Simulation summary

Within r²SCAN, the (101) surface plane of HoCo2In (space group Pmma) (Ho-terminated, with Co beneath) is found to have a work function of 3.17 eV.

Within r²SCAN, the (100) surface of Zr5Te4 (space group I4/m) (ending in Te over Zr) is found to have a surface energy σ of 0.73 J/m².

S_Zn in 4H-ZnS (2b site (1/3, 2/3, 0.25)) was studied in r²SCAN with HSE06 band edges, where its 0–0 transition energy for hole capture starting from charge state -1 equals 1.96 eV, its Franck–Condon relaxation energy on hole trapping by the -1 charge state equals 0.94 eV, its mean energy of the phonons coupled to hole capture by a centre of charge -1 equals 19 meV, its Huang–Rhys factor (lower bound) for hole capture in the -1 charge state equals 48.6, its classical hole capture barrier (q = -1) equals 0.27 eV and its emission peak energy for radiative hole capture in charge state -1 equals 1.01 eV.

Within r²SCAN with HSE06 band edges, Mg on Ba's site in Ba3MgSb2O9 (space group P63/mmc) (site 4f at 1/3 2/3 0.09) is found to have a (+/0) level relative to the valence band maximum of 0.68 eV, a donor ionization energy (+/0) of 4.14 eV, a (0/2-) level relative to the valence band maximum of 4.15 eV and a (0/2-) level's depth below the conduction band minimum of 0.66 eV.

Within r²SCAN+U, the (001) surface plane of Dy2Co(SO4)2(TeO3)2 (space group P-1) (terminated by half a layer of Co, with O beneath) is found to have a change in distance of the outermost Co atoms from the slab midplane on relaxation of -0.60 Å.

The (110) surface plane of Cu2HgGeTe2Se2 (space group C2) (Se-terminated, with Cu beneath) was studied in r²SCAN+rVV10, where its work function equals 5.72 eV.

Within HSE, AsTeSe (space group C2/m) is found to have a computed monolayer band gap of 1.39 eV.

Ti_i in hexagonal BaTiO3 was studied in r²SCAN with HSE06 band edges (remark: further charges may be stable; The perfect crystal gains by a distortion that a defect or a carrier set off in another calculation, so it is probably unstable at 0 K, and these numbers are for the undistorted form), where its 0–0 transition energy for hole capture starting from charge state +3 equals 2.46 eV, its Franck–Condon relaxation energy on hole trapping by the +3 charge state equals 0.59 eV, its mean energy of the phonons coupled to hole capture by a centre of charge +3 equals 69 meV, its Huang–Rhys factor (lower bound) for hole capture in the +3 charge state equals 8.5, its classical hole capture barrier (q = +3) equals 1.49 eV and its emission peak energy for radiative hole capture in charge state +3 equals 1.87 eV.

The (001) surface plane of C14H12CdN8S2 (space group P-1) (S-terminated, with C beneath, from the bulk band edges) was studied in r²SCAN+rVV10, where its VBM depth below vacuum equals 6.92 eV.

P_Se in Sr2Si2Se5 (space group P21/c) (4e site (0.09, 0.08, 0.94)) was studied in HSE, where its (+/-) level relative to the valence band maximum equals 0.99 eV and its (+/-) level's depth below the conduction band minimum equals 1.86 eV.

Within r²SCAN, cubic LaAlO3 is found to have an E above hull of 0.0 meV atom⁻¹, an atomisation energy per atom of 6.82 eV atom⁻¹ and a density of 6.54 g cm⁻³. As measured, LaAlO3 (rhombohedral perovskite, R-3c) has a density of 6.51 g/cm³.

YVS4 (space group P-1) was studied in r²SCAN+rVV10, where its formation enthalpy equals -1.45 eV atom⁻¹.